First-principles data

* K2B2S5 in Pbcn: HSE06 computed band gap E_g 3.69 eV
* Re2Mn3Be in Cmcm: r2SCAN computed band gap E_g 0.00 eV
* Cu2ZnO2 in P41212: HSEsol computed band gap E_g 1.77 eV
* Al3SbTe3 in Pmm2: HSE06 computed band gap E_g 1.43 eV